[transition-state theory on rev-vdW-DF2//r2SCAN+rVV10] a-SiO2 (4.1 OH/nm²), reaction O-[C3H9Si]* + SiH2(NEt2)2 → O-SiH2(NEt2)* + [C3H9Si]NEt2 (SiH2(NEt2)2 = bis(diethylamino)silane) at a full inhibitor layer of (dimethylamino)trimethylsilane (bound by SiMe3(NMe2) + H* → SiC3H9* + C2H7N; 2.8 per nm²), less one molecule per cell,, 1.45 nm² surface unit cell, gas-phase pressure of 10 Pa (remark: not checked against measurements; from a constrained structure, not a true saddle; one patch of a glass that a learned potential made; the slab has a lower form; with estimated vibrations): log k (base 10, k in s⁻¹) for the surface reaction from the adsorbed state at 250 °C = -9.5